Calculated properties

r²SCAN+rVV10 run on Cs5Br4Cl [No. 71] finished: rms displacement at 298 K (Cl, a) = 0.184 Å, rms displacement at 298 K (Cl, b) = 0.213 Å, rms displacement at 298 K (Cl, c) = 0.190 Å
DFT-r2SCAN run on NaHoP2O7 [No. 14] finished: rms displacement at 298 K (P, a) = 0.084 Å, rms displacement at 298 K (P, b) = 0.081 Å, rms displacement at 298 K (P, c) = 0.081 Å, rms displacement at 298 K (O, a) = 0.115 Å, rms displacement at 298 K (O, b) = 0.116 Å, rms displacement at 298 K (O, c) = 0.107 Å
DFT-r2SCAN run on Sc2Rh4ZnGa [No. 123] finished: rms displacement at 298 K (Ga, c) = 0.074 Å, rms displacement at 298 K (Ga, perpendicular to c) = 0.072 Å
r²SCAN+rVV10 run on Rb2PrCl5 [Pnma] finished: rms displacement at 298 K (Rb, a) = 0.153 Å, rms displacement at 298 K (Rb, b) = 0.139 Å, rms displacement at 298 K (Rb, c) = 0.159 Å, rms displacement at 298 K (Pr, a) = 0.129 Å, rms displacement at 298 K (Pr, b) = 0.104 Å, rms displacement at 298 K (Pr, c) = 0.118 Å
DFT-r2SCAN run on Sr2P2S6 [P21/c] finished: rms displacement at 298 K (Sr, a) = 0.129 Å, rms displacement at 298 K (Sr, b) = 0.116 Å, rms displacement at 298 K (Sr, c) = 0.119 Å, rms displacement at 298 K (P, a) = 0.104 Å, rms displacement at 298 K (P, b) = 0.099 Å, rms displacement at 298 K (P, c) = 0.101 Å
r²SCAN+rVV10 run on GaTeCl [No. 58] finished: rms displacement at 298 K (Cl, a) = 0.132 Å, rms displacement at 298 K (Cl, b) = 0.146 Å, rms displacement at 298 K (Cl, c) = 0.189 Å
r²SCAN+rVV10 run on BaGaAlSe4 [No. 125] finished: rms displacement at 298 K (Ba, c) = 0.145 Å, rms displacement at 298 K (Ba, perpendicular to c) = 0.109 Å, rms displacement at 298 K (Ga, c) = 0.085 Å, rms displacement at 298 K (Ga, perpendicular to c) = 0.119 Å, rms displacement at 298 K (Al, c) = 0.092 Å, rms displacement at 298 K (Al, perpendicular to c) = 0.113 Å
DFT-r2SCAN run on WMo [No. 65] finished: rms displacement at 298 K (W, a) = 0.047 Å, rms displacement at 298 K (W, b) = 0.047 Å, rms displacement at 298 K (W, c) = 0.048 Å, rms displacement at 298 K (Mo, a) = 0.049 Å, rms displacement at 298 K (Mo, b) = 0.050 Å, rms displacement at 298 K (Mo, c) = 0.049 Å
DFT-r2SCAN run on Sr2Mg(BO3)2 [No. 12] finished: rms displacement at 298 K (B, a) = 0.069 Å, rms displacement at 298 K (B, b) = 0.068 Å, rms displacement at 298 K (B, c) = 0.077 Å, rms displacement at 298 K (O, a) = 0.078 Å, rms displacement at 298 K (O, b) = 0.077 Å, rms displacement at 298 K (O, c) = 0.103 Å
DFT-r2SCAN run on černýite (copper cadmium tin sulphide) finished: rms displacement at 298 K (S, c) = 0.102 Å, rms displacement at 298 K (S, perpendicular to c) = 0.102 Å
DFT-r2SCAN run on Sn2O(CN2) (tin(II) oxide carbodiimide) [No. 56] finished: rms displacement at 298 K (Sn, a) = 0.119 Å, rms displacement at 298 K (Sn, b) = 0.118 Å, rms displacement at 298 K (Sn, c) = 0.124 Å, rms displacement at 298 K (C, a) = 0.134 Å, rms displacement at 298 K (C, b) = 0.104 Å, rms displacement at 298 K (C, c) = 0.109 Å
DFT-r2SCAN run on SrMgP3O2N5 [No. 14] finished: rms displacement at 298 K (N, a) = 0.073 Å, rms displacement at 298 K (N, b) = 0.078 Å, rms displacement at 298 K (N, c) = 0.078 Å
DFT-r2SCAN run on PdGaTeO6 [C2/c] finished: rms displacement at 298 K (Te, a) = 0.053 Å, rms displacement at 298 K (Te, b) = 0.051 Å, rms displacement at 298 K (Te, c) = 0.060 Å, rms displacement at 298 K (O, a) = 0.072 Å, rms displacement at 298 K (O, b) = 0.071 Å, rms displacement at 298 K (O, c) = 0.078 Å
r²SCAN+rVV10 run on GaSiAsS [P3m1] finished: rms displacement at 298 K (S, c) = 0.123 Å, rms displacement at 298 K (S, perpendicular to c) = 0.092 Å
r²SCAN+rVV10 run on ThNI (thorium nitride iodide) [No. 129] finished: rms displacement at 298 K (Th, c) = 0.091 Å, rms displacement at 298 K (Th, perpendicular to c) = 0.065 Å, rms displacement at 298 K (N, c) = 0.104 Å, rms displacement at 298 K (N, perpendicular to c) = 0.071 Å, rms displacement at 298 K (I, c) = 0.108 Å, rms displacement at 298 K (I, perpendicular to c) = 0.112 Å
DFT-r2SCAN run on EuRu2Si2 [No. 139] finished: rms displacement at 298 K (Eu, c) = 0.076 Å, rms displacement at 298 K (Eu, perpendicular to c) = 0.080 Å, rms displacement at 298 K (Ru, c) = 0.070 Å, rms displacement at 298 K (Ru, perpendicular to c) = 0.056 Å, rms displacement at 298 K (Si, c) = 0.080 Å, rms displacement at 298 K (Si, perpendicular to c) = 0.065 Å
r²SCAN+U run on NiCr2GeO6 [R3] finished: rms displacement at 298 K (Ni, c) = 0.064 Å, rms displacement at 298 K (Ni, perpendicular to c) = 0.058 Å, rms displacement at 298 K (Cr, c) = 0.053 Å, rms displacement at 298 K (Cr, perpendicular to c) = 0.051 Å, rms displacement at 298 K (Ge, c) = 0.053 Å, rms displacement at 298 K (Ge, perpendicular to c) = 0.051 Å
DFT-r2SCAN run on monoclinic copper difluoride [No. 14] finished: rms displacement at 298 K (Cu, a) = 0.093 Å, rms displacement at 298 K (Cu, b) = 0.102 Å, rms displacement at 298 K (Cu, c) = 0.082 Å, rms displacement at 298 K (F, a) = 0.111 Å, rms displacement at 298 K (F, b) = 0.125 Å, rms displacement at 298 K (F, c) = 0.107 Å
DFT-r2SCAN run on Sr2SnO4 (distrontium stannate) [No. 55] finished: rms displacement at 298 K (Sr, a) = 0.072 Å, rms displacement at 298 K (Sr, b) = 0.085 Å, rms displacement at 298 K (Sr, c) = 0.070 Å, rms displacement at 298 K (Sn, a) = 0.067 Å, rms displacement at 298 K (Sn, b) = 0.060 Å, rms displacement at 298 K (Sn, c) = 0.061 Å
DFT-r2SCAN run on Sr2BiScO6 [No. 14] finished: rms displacement at 298 K (Sr, a) = 0.084 Å, rms displacement at 298 K (Sr, b) = 0.088 Å, rms displacement at 298 K (Sr, c) = 0.085 Å, rms displacement at 298 K (Bi, a) = 0.054 Å, rms displacement at 298 K (Bi, b) = 0.054 Å, rms displacement at 298 K (Bi, c) = 0.054 Å
DFT-r2SCAN run on AgPt2Se3 [No. 164] finished: rms displacement at 298 K (Ag, c) = 0.114 Å, rms displacement at 298 K (Ag, perpendicular to c) = 0.136 Å, rms displacement at 298 K (Pt, c) = 0.118 Å, rms displacement at 298 K (Pt, perpendicular to c) = 0.084 Å, rms displacement at 298 K (Se, c) = 0.121 Å, rms displacement at 298 K (Se, perpendicular to c) = 0.098 Å
r²SCAN+U run on Fe3(BO3)2 [No. 58] finished: rms displacement at 298 K (O, a) = 0.074 Å, rms displacement at 298 K (O, b) = 0.088 Å, rms displacement at 298 K (O, c) = 0.079 Å
r²SCAN+U run on CoIn2SnO6 [No. 146] finished: rms displacement at 298 K (O, c) = 0.080 Å, rms displacement at 298 K (O, perpendicular to c) = 0.072 Å
DFT-r2SCAN run on baddeleyite titanium(IV) oxide finished: rms displacement at 298 K (Ti, a) = 0.060 Å, rms displacement at 298 K (Ti, b) = 0.056 Å, rms displacement at 298 K (Ti, c) = 0.057 Å, rms displacement at 298 K (O, a) = 0.068 Å, rms displacement at 298 K (O, b) = 0.072 Å, rms displacement at 298 K (O, c) = 0.071 Å